Calculated properties

DFT (PBEsol) run on Ag7In6 in #166, (10-11) surface plane, d_slab = 4.8 Å finished: work function = 4.22 eV
HSE06 hybrid DFT run on BaSr2Zn in #12, In_Zn, 1-in-8 replacement finished: substitution energy = -0.72 eV